PBEsol on rescaled r2SCAN geometries predicts that nitrogen in an interstitial position in cubic CNb (Fm-3m) (N₂ partial pressure of 1 bar, provided no compound precipitates) (remark: not checked against measurements; the defect's cell may have distorted, which slightly raises its energy) has a base-10 logarithm of the solid solubility of nitrogen at 100 °C in atoms per matrix atom of -50.9, a base-10 logarithm of the solid solubility of nitrogen at 400 °C in atoms per matrix atom of -29.6 and a base-10 logarithm of the solid solubility of nitrogen at 800 °C in atoms per matrix atom of -19.7.